With r2SCAN+rVV10, we obtain for a full inhibitor layer of ethanethiol (bound by EtSH → C2H5S* + ½ H2) on clean Cu(111) surface (1.48 nm² surface unit cell, packing density 6.1 molecules/nm²) a work function of 3.17 eV. With r2SCAN+rVV10, we obtain for pseudomorphic Au on TiN(111), with a full layer of O in the places of the next N (1 monolayer) (remark: an idealized termination) a work function of 5.81 eV, a shortest distance from the first layer to substrate O of 3.37 Å, a Bader charge per atom of the first layer of 0.02 e, a magnitude of the top layer's Hirshfeld spin moment per atom of 0.00 μB and a top layer's d-band centre relative to the Fermi level of -2.56 eV. Calculations on pseudomorphic Rh on a WS2 monolayer (1-monolayer film) with r2SCAN+rVV10 yield a work function of 5.14 eV, a shortest distance from the first layer to substrate S of 2.25 Å, a Bader charge per atom of the first layer of 0.08 e, a magnitude of the top layer's Hirshfeld spin moment per atom of 0.39 μB and a top layer's d-band centre relative to the Fermi level of -1.94 eV. With RPBE on rescaled r2SCAN geometries, we obtain for a self-supporting film (orientation (110), thickness 0.68 nm) of moly disilicide (MoSi2) [I4/mmm] (thickness: 3 atomic layers, adsorbate: O (ordered, top side only), coverage: 5.6 atoms/nm²) (remark: this method missed its lab check on elements' work functions) a work function (mean of the top and bottom faces) of 4.33 eV. With RPBE on rescaled r2SCAN geometries, we obtain for a free-standing 0.81 nm diameter [110] nanowire of Rh [Fm-3m] (10 atoms per repeat) (remark: this method missed its lab check on elements' work functions) a work function of 4.55 eV. With rev-vdW-DF2, we obtain for an adlayer of atomic C on Al-terminated γ-TiAl(110) (1.37 nm² cell) (remark: the surface itself rearranges; at best metastable in rev-vdW-DF2; lies above a mixture of thinner and denser layers in rev-vdW-DF2) a work function (8.8 per nm²) of 4.41 eV. Calculations on an adlayer of NO on Mo(321) (1.11 nm² cell) with rev-vdW-DF2 (remark: the surface itself rearranges) yield a work function (11.7 per nm²) of 6.28 eV and a mean Bader charge per adsorbate (11.7 per nm²) of -1.12 e. Calculations on an adlayer of atomic F on Si-terminated C54-TiSi2(111) (1.36 nm² cell) with rev-vdW-DF2 yield a work function (0.7 per nm²) of 4.95 eV and a mean Bader charge per adsorbate (0.7 per nm²) of -0.87 e. Calculations on a layer of adsorbed N(CH3)2 on N-terminated ε-TaN(10-11) (1.12 nm² of surface per periodic cell) with rev-vdW-DF2 (remark: a forced packing, past saturation) yield a work function (6.3 per nm²) of 3.41 eV, a mean Bader charge per adsorbate (6.3 per nm²) of -0.53 e, a work function (7.1 per nm²) of 3.62 eV and a mean Bader charge per adsorbate (7.1 per nm²) of -0.54 e. Calculations on a self-supporting film (orientation (111), thickness 1.84 nm) of cobalt disilicide (CoSi2) [Fm-3m] (18 atomic planes, both surfaces ending in Si 0.77 Å above the adjacent Co plane as cut) with PBEsol on rescaled r2SCAN geometries (remark: this method missed its lab check on elements' work functions) yield a work function of 5.15 eV. Calculations on an adlayer of acac on Ni-terminated δ-Ni2Si(100) (axes b < a < c) (1.05 nm² cell, acac: acetylacetonate) with rev-vdW-DF2 yield a work function (1.0 per nm²) of 4.38 eV, a mean Bader charge per adsorbate (1.0 per nm²) of -1.05 e, a work function (1.9 per nm²) of 4.06 eV, a mean Bader charge per adsorbate (1.9 per nm²) of -1.06 e, a work function (2.9 per nm²) of 3.46 eV and a mean Bader charge per adsorbate (2.9 per nm²) of -0.77 e. With r2SCAN+rVV10, we obtain for epitaxial Rh strained to the in-plane lattice of Mo(100) (3 ML film) (remark: the slab's magnetism may be an artefact) a work function of 4.44 eV, a shortest distance from the first layer to substrate Mo of 2.56 Å, a Bader charge per atom of the first layer of -0.50 e, a magnitude of the top layer's Hirshfeld spin moment per atom of 1.14 μB and a top layer's d-band centre relative to the Fermi level of -1.75 eV.